Calculated properties

MgO, boron atom occupying a magnesium lattice site complexed with a gallium atom occupying a magnesium lattice site, charge 0, Cs symmetry, local vibrational mode: the 2nd highest of 3; r²SCAN; KE(defect B)/KE(mode): 0.54; fraction of the mode's kinetic energy on an O atom 1.38 Å from the defect's B (larger fraction of 2 such atoms): 0.20; fractional contribution to the mode's kinetic energy from the smaller contributor of 2 oxygen atoms 1.38 Å from the defect's boron: 0.20; angle between ⟨110⟩ and the displacement of the defect B atom: 5 degrees
GaN, beryllium atom occupying a gallium lattice site complexed with fluorine at an interstitial site, charge -1, Cs symmetry, local vibrational mode: the highest of 7, shared by the defect's Be and F; r²SCAN; KE(defect Be)/KE(mode): 0.52; KE(defect F)/KE(mode): 0.18; fractional contribution to the kinetic energy of the mode from one nitrogen atom located 2.07 Å from the defect fluorine: 0.09; fractional contribution to the kinetic energy of the mode from one nitrogen atom located 1.79 Å from the defect beryllium: 0.04; fractional contribution to the kinetic energy of the mode from one nitrogen atom located 1.80 Å from the defect beryllium: 0.04; vibration angle of the defect's Be atom with respect to the c-axis: 27 degrees
monoclinic HfO₂, titanium atom occupying a hafnium lattice site complexed with hydrogen at an interstitial site, charge 0, C1 symmetry, local vibrational mode: the highest of 3, mainly a stretch of O-H; r²SCAN; KE(defect H)/KE(mode): 0.94; fractional contribution to the kinetic energy of the mode from one oxygen atom located 0.98 Å from the defect hydrogen: 0.06
A-type La₂O₃, aluminum atom occupying a lanthanum lattice site complexed with a missing oxygen atom, charge 0, at a 4-fold site of O, C1 but nearly Cs symmetry, local vibrational mode: the 2nd highest of 2; r²SCAN (remark: may lie within the host's longitudinal optical band); proportion of the vibrational mode's kinetic energy carried by an O neighbour 1.85 Å away from the Al of the defect (greatest share of 3 such neighbours): 0.41; KE(defect Al)/KE(mode): 0.26; KE(O)/KE(mode) for O at 1.85 Å from defect Al (2nd highest ratio of 3 such atoms): 0.09; mode kinetic energy fraction on O at 1.85 Å from the defect Al atom (3rd highest value among 3 such neighbors): 0.05; vibration angle of the defect's Al atom with respect to the c-axis: 82 degrees
α-quartz SiO₂ [P3₂21], lithium at an interstitial site, charge +1, C2 symmetry, local vibrational mode: the only one, mostly of atoms other than the defect's Li, in a phonon gap; r²SCAN; fraction of the mode's kinetic energy on an O atom 1.97 Å from the defect's Li (larger fraction of 2 such atoms): 0.19; fractional contribution to the mode's kinetic energy from the smaller contributor of 2 oxygen atoms 1.97 Å from the defect's lithium: 0.18; fraction of the mode's kinetic energy on an O atom 1.95 Å from the defect's Li (larger fraction of 2 such atoms): 0.16; fractional contribution to the mode's kinetic energy from the smaller contributor of 2 oxygen atoms 1.95 Å from the defect's lithium: 0.14; kinetic energy fraction of the mode localized on a Si neighbor at 2.55 Å from the defect Li: 0.06; kinetic energy fraction of the mode localized on a Si neighbor at 2.59 Å from the defect Li: 0.05
baddeleyite (ZrO₂), hafnium atom occupying a zirconium lattice site complexed with a silicon atom occupying a zirconium lattice site, charge 0, C1 symmetry, local vibrational mode: the highest of 3, mainly a stretch of O-Si; r²SCAN (remark: the structure may be metastable in r2SCAN); fractional contribution to the kinetic energy of the mode from one oxygen atom located 1.64 Å from the defect silicon: 0.59; KE(defect Si)/KE(mode): 0.31; fractional contribution to the kinetic energy of the mode from one oxygen atom located 1.66 Å from the defect silicon: 0.02
Ge, silicon substitutional complexed with lithium at an interstitial site, at the measured lattice, charge +1, C2v symmetry, local vibrational mode: the 6th highest of 6, shared by the defect's Si and Li; r²SCAN; KE(defect Si)/KE(mode): 0.59; KE(defect Li)/KE(mode): 0.22; kinetic energy fraction of the mode localized on the larger contributor of the 2 Ge neighbors at 2.45 Å from the defect Si: 0.07; lesser of the fractional contributions to the mode kinetic energy from the 2 Ge neighbours 2.45 Å away from the Si of the defect: 0.07; angle between ⟨110⟩ and the displacement of the defect Si atom: 0 degrees
cubic Y2O3 [Ia-3], N on O's site next to Si on Y's site, charge +4, C1 symmetry, local vibrational mode: the 2nd highest of 6; r²SCAN; KE(defect Si)/KE(mode): 0.45; fractional contribution to the kinetic energy of the mode from one oxygen atom located 1.62 Å from the defect silicon: 0.35; fractional contribution to the kinetic energy of the mode from one oxygen atom located 1.63 Å from the defect silicon: 0.17; angle between ⟨110⟩ and the displacement of the defect Si atom: 5 degrees
c-In₂O₃, carbon atom occupying an oxygen lattice site complexed with a gallium atom occupying an indium lattice site, charge +2, C1 symmetry, local vibrational mode: the highest of 3 found about its light atoms, an asymmetric O-C-O stretch; r²SCAN; KE(defect C)/KE(mode): 0.68; fraction of the mode's kinetic energy on an O atom 1.27 Å from the defect's C (larger fraction of 2 such atoms): 0.16; fractional contribution to the mode's kinetic energy from the smaller contributor of 2 oxygen atoms 1.27 Å from the defect's carbon: 0.15; angle between ⟨110⟩ and the displacement of the defect C atom: 4 degrees
GaP, phosphorus-on-gallium antisite defect, charge 0, C3v symmetry, local vibrational mode: the 3rd highest of 3, mostly of atoms other than the defect's P, in a phonon gap; r²SCAN; weight in the mode's kinetic energy distribution (KED) of a single P at 2.23 Å from the defect P, highest of 3 such atoms: 0.26; fraction of the mode's kinetic energy on one P atom 2.23 Å from the defect P (2nd largest among 3 such atoms): 0.24; proportion of the mode's vibrational kinetic energy localized on one P neighbor 2.23 Å from the P of the defect (3rd highest of 3 such neighbors): 0.22; KE(defect P)/KE(mode): 0.03
GaAs, gallium-on-arsenic antisite defect complexed with a silicon atom occupying an arsenic lattice site, charge -1, Cs symmetry, local vibrational mode: the 3rd highest of 3; r²SCAN (remark: the structure may be metastable in r2SCAN); KE(defect Si)/KE(mode): 0.75; kinetic energy fraction of the mode localized on a Ga neighbor at 2.43 Å from the defect Si: 0.12; kinetic energy fraction of the mode localized on a Ga neighbor at 2.41 Å from the defect Si: 0.10; angle between ⟨110⟩ and the displacement of the defect Si atom: 6 degrees
InP, phosphorus-on-indium antisite defect complexed with a sulfur atom occupying a phosphorus lattice site, charge +1, C3v symmetry, local vibrational mode: the highest of 6 found about its light atoms, 2-fold degenerate; r²SCAN (remark: further local modes may be missing); KE(defect P)/KE(mode): 0.45; weight in the mode's kinetic energy distribution (KED) of a single P at 2.27 Å from the defect P, highest of 3 such atoms: 0.17; fraction of the mode's kinetic energy on one P atom 2.27 Å from the defect P (2nd largest among 3 such atoms): 0.17; proportion of the mode's vibrational kinetic energy localized on one P neighbor 2.27 Å from the P of the defect (3rd highest of 3 such neighbors): 0.17
CuAu-I ordered In₀.₅Ga₀.₅As, missing arsenic atom complexed with hydrogen at an interstitial site, In and Ga in alternate (001) planes (the real alloy is mostly random), charge +2, C2v symmetry, local vibrational mode: the 2nd highest of 3, a bend or wag of H across its bonds to In and In; r²SCAN (remark: the structure may be metastable in r2SCAN); KE(defect H)/KE(mode): 0.99; vibration angle of the defect's H atom with respect to the c-axis: 0 degrees
ZnTe, aluminum atom occupying a zinc lattice site complexed with hydrogen at an interstitial site, charge 0, C3v symmetry, local vibrational mode: the 2nd highest of 3, a bend or wag of H across its bond to Al, 2-fold degenerate; r²SCAN; KE(defect H)/KE(mode): 0.99
alpha-quartz GeO₂ [P3₁21], aluminum atom occupying a germanium lattice site complexed with a silicon atom occupying a germanium lattice site, charge -1, C1 symmetry, local vibrational mode: the 4th highest of 11, shared by the defect's Al and Si, in a phonon gap; r²SCAN; KE(defect Al)/KE(mode): 0.31; KE(defect Si)/KE(mode): 0.23; fractional contribution to the kinetic energy of the mode from one oxygen atom located 1.59 Å from the defect silicon: 0.21; proportion of the vibrational mode's kinetic energy carried by an O neighbour 1.64 Å away from the Si of the defect (greatest share of 3 such neighbours): 0.09; KE(O)/KE(mode) for O at 1.64 Å from defect Si (2nd highest ratio of 3 such atoms): 0.04; mode kinetic energy fraction on O at 1.64 Å from the defect Si atom (3rd highest value among 3 such neighbors): 0.02
ZnO, nitrogen atom occupying an oxygen lattice site complexed with a sulfur atom occupying an oxygen lattice site, charge -1, C1 symmetry, local vibrational mode: the highest of 4; r²SCAN; KE(defect N)/KE(mode): 0.86; kinetic energy fraction of the mode localized on a Zn neighbor at 1.90 Å from the defect N: 0.04; kinetic energy fraction of the mode localized on a Zn neighbor at 1.91 Å from the defect N: 0.03; vibration angle of the defect's N atom with respect to the c-axis: 72 degrees